First-principles data

According to HSE06@PBE, the (110) surface of rock-salt BaSe (18.9 Å thick film) has a calculated smallest valence-to-conduction band gap at the same k-point of 2.525 eV. In experiments on bulk BaSe (NaCl structure, Fm-3m), the smallest direct gap is 3.66 eV (2 K, at X).

According to PBE, MnFePdSi (F-43m, #216) has an electronic density of states near the Fermi level (within about 0.4 eV) of 0.470 states/eV per atom, a spin polarization near the Fermi level of 44.97 % and a highest spin magnetic moment among all atomic sites of 3.148 μB.

At the LDA level, As_{Ge} in Ge (1 out of 32) shows an electronic density of states near the Fermi level (within about 0.4 eV) of 0.188 states/eV per atom.

At the HSE06 level, a nanosheet of ordered Hf0.5Zr0.5S2 shows a calculated band-gap energy of 1.90 eV.